detailed balance with unit sticking on RPBE//rev-vdW-DF2 gives MoOBr adsorbed on Mo(111) (remark: the same calculation in rev-vdW-DF2 missed its lab check on binding energies) a log10 of the thermal desorption rate constant k_des in s⁻¹ at 200 °C of -40.0, a log10 of the thermal desorption rate constant k_des in s⁻¹ at 300 °C of -29.7 and a log10 of the thermal desorption rate constant k_des in s⁻¹ at 400 °C of -22.6.